First-principles data

- a-SiO$_{2}$ slab with 4.1 surface OH per nm², bis(ethylbenzene)molybdenum adsorbed on a full inhibitor layer of trimethoxy(propyl)silane (bound by Si(nPr)(OMe)3 + H* → SiC5H13O2* + CH4O; 2.8 per nm²), less one molecule per cell,, 1.45 nm² supercell, gas pressure 10 Pa: transition-state theory on rev-vdW-DF2//r2SCAN+rVV10 (remark: not checked against measurements; one patch of a glass that a learned potential made; the slab has a lower form; with estimated vibrations) lg θ$_{eq}$ for molecular adsorption at 250 °C, with no reactions considered -7.5